Simulation summary

CrLaAs2, (11-20)-oriented slab, ~8 Å thick, indexed on the ordered crystal's axes by mBEEF -> E_vac − E_F 3.8 eV
Ga2HfY2, (100)-oriented slab, roughly 14 angstroms thick, using the ordered phase's crystallographic axes, outermost gallium atoms replaced by aluminum by r²SCAN -> E_vac − E_F 3.4 eV
InRh2Hf2(100) slab (P4/mbm), film thickness 11.3 Å by N12 -> E_vac − E_F 3.5 eV
ordered Hf0.5Ti0.5Ge2(110) slab (C2/m), film thickness 8.9 Å by r²SCAN -> E_vac − E_F 4.4 eV
Ti2Pt2InBi (I-42d), (110) surface, 6.6 Å film by HISS -> E_vac − E_F 4.3 eV
SnVO4(110) slab (I4_1md), film thickness 13.9 Å by r²SCAN -> E_vac − E_F 5.6 eV
VCoO4(001) slab (C2/m), film thickness 5.9 Å by r²SCAN+rVV10 -> E_vac − E_F 6.0 eV
Al2Co3Ti5(110) slab (P4/mmm), film thickness 6.1 Å by PBEsol -> E_vac − E_F 4.2 eV
Mg3La3Ir2Au (P-62m), (10-10) surface, 13.1 Å film by SOGGA -> E_vac − E_F 2.4 eV
NbWMo2 (Immm), (100) surface, 6.3 Å film by HISS -> E_vac − E_F 4.0 eV
RuAsTe (P21/c), (001) surface, 14.7 Å film by rSCAN -> E_vac − E_F 4.7 eV
Pd5Fe3(110) slab (P4/mmm), film thickness 7.6 Å by r²SCAN -> E_vac − E_F 4.6 eV
GaNi4Zr2Sb(10-10) slab (P-3m1), film thickness 10.7 Å by HSE03+SOC -> E_vac − E_F 3.5 eV
NiCo2W(100) slab (I4/mmm), film thickness 3.6 Å by PBEsol -> E_vac − E_F 5.0 eV
TaHf2SSe5 (Cm), ultrathin sheet, 2 ML by rVV10 (remark: doubtful) -> E_vac − E_F 5.1 eV
TiNbMoZn (P4mm), (110) surface, 6.9 Å film by LDA -> E_vac − E_F 4.3 eV
ordered Cs0.75Na0.25Te(100) slab (Immm), film thickness 8.6 Å by WC -> E_vac − E_F 2.7 eV
MnP-type NiGe(001) slab, film thickness 8.6 Å by r²SCAN -> E_vac − E_F 4.6 eV
ZnRuLa, (10-10)-oriented slab, roughly 12 angstroms thick, using the ordered phase's crystallographic axes, outermost lanthanum atoms replaced by yttrium by optB88-vdW -> E_vac − E_F 3.3 eV
ScRhCuSi2 (I-4m2), (100) surface, 3.8 Å film by AM05 -> E_vac − E_F 4.1 eV
Pt8Ta(001) slab (I4/mmm), film thickness 5.9 Å by LDA -> E_vac − E_F 5.5 eV
CoGe(001) slab (Pnma), film thickness 12.1 Å by r²SCAN+rVV10 -> E_vac − E_F 4.7 eV
InPdTi(10-10) slab (P-62m), film thickness 4.4 Å by PBEsol -> E_vac − E_F 4.3 eV
ZrTeHI (R3m), ultrathin sheet, 4 ML by r²SCAN+D3(BJ) (remark: doubtful) -> E_vac − E_F 2.8 eV
PtMgAs(110) slab (F-43m), film thickness 8.6 Å by vdW-DF3-opt2 -> E_vac − E_F 4.4 eV
Cd2AgCe(110) slab (Fm-3m), film thickness 5.0 Å by r²SCAN -> E_vac − E_F 3.6 eV
GeC (P2/m), ultrathin sheet, 1-layer-thick film by LDA -> E_vac − E_F 4.6 eV
ScNb2B6 (P6/mmm), (10-10) surface, 9.3 Å film by r²SCAN -> E_vac − E_F 4.9 eV
inverse Heusler GaFeMn2(110) slab (F-43m), film thickness 8.0 Å by BEEF-vdW (remark: doubtful) -> E_vac − E_F 4.8 eV
Hf2Nb3C2N3 (C2/m), (100) surface, 13.8 Å film by optB88-vdW -> E_vac − E_F 4.8 eV
Fe4Zn3 (I4/mmm), (001) surface, 10.0 Å film by HSE06 (remark: doubtful) -> E_vac − E_F 4.1 eV
GaAg2Ca(100) slab (Pnma), film thickness 7.7 Å by r²SCAN -> E_vac − E_F 2.9 eV